## orthorhombic YAuC2 (Amm2)
r2SCAN results
ρ: 8.709 g/cc
mean nearest-neighbor separation: 1.883 Å
unit cell dimension a: 3.549 Å
lattice parameter b: 4.595 Å
c lattice constant: 7.246 Å
average distance from the Au site to its 4 nearest neighbors: 2.231 Å

## tetragonal Au3Ag (I4/mmm)
r2SCAN results
ρ: 16.62 g/cc
mean nearest-neighbor separation: 2.907 Å
unit cell dimension a: 4.111 Å
c lattice constant: 8.265 Å
average distance from the Au site to its 12 nearest neighbors: 2.912 Å